Computed values

* cubic O<sub>2</sub>Zr in Fm-3m, #225: r2SCAN dE_g/dP 12.1 meV/GPa, calculated dE_g/d ln V -3.12 eV, calculated volume deformation potential of the minimum direct band gap -3.91 eV, bulk modulus B 257 GPa [expt.: O2Zr (cubic, Fm-3m): bulk modulus 239 GPa (film, nanostructure, nanocrystalline, 5-10 nm grains, stabilizer-free, derived from indentation, nanoindentation)]
* monoclinic ZnSO<sub>4</sub>·4H<sub>2</sub>O in P2<sub>1</sub>/c, #14: r²SCAN+rVV10 energy separation between the two highest valence bands 0.00 eV